{"compound": "CuGa₄AlTe₈", "space_group": "No. 111", "method": "PET-OMat-S (machine-learned potential)", "cell volume per atom [A^3/atom]": 31.3}
{"compound": "TiPtIn", "space_group": "P-62m", "method": "PBEsol", "cell volume per atom [A^3/atom]": 17.3}